DFT results

| Formula | Space group | System | Functional | Result |
|---|---|---|---|---|
| MnFeSi₂ | No. 123 | neutral antisite Mn on the Fe sublattice (Mn_Fe), 32-atom simulation cell | r²SCAN | spin polarization around the Fermi energy -42.28 %; total spin moment per cell 5.941 μ_B; highest spin magnetic moment among all atomic sites 1.889 μ_B |
| CdBr₂ | - | Tl substitutional on Cd (Tl_Cd) in a sheet, 1-in-12 replacement | PBEsol+D3(BJ) | electron affinity 5.70 eV |